Ge-I, nitrogen on a lattice site, at the measured lattice, charge -1, C3v symmetry by r2SCAN meta-GGA (remark: may depend on the cell's size and k-points) → average distance between the defect N atom and 3 neighboring Ge atoms 1.948 Å, total spin magnetic moment 0 μ_B